Calculated properties

Q: What does r²SCAN+rVV10 give for the reaction HCl(g) → HCl(surface, split or whole) on restructured a-SiO$_{2}$ terminated by free OH after adsorption of 4.1 HCl molecules per nm² (1.45 nm² cell) (remark: not checked against measurements; a rebuilt layer, which a real surface needn't reach; its edge-sharing tetrahedra may be unusually reactive; one patch of a glass that a learned potential made)?
A: The mean energy of reaction for building up this coverage from zero is -0.96 eV and the mean ΔE$_{rxn}$ from 2.8 nm⁻² up to this coverage is -0.33 eV.